Calculated properties

HISS predicts that W5Ag (No. 65) has a volume per atom of 16.0 Å³/atom.
GGA-PBEsol predicts that Hg4MgS4Te (No. 44) has a lowest ω_opt(Γ) (< 0 if imaginary) of 11.44 cm⁻¹.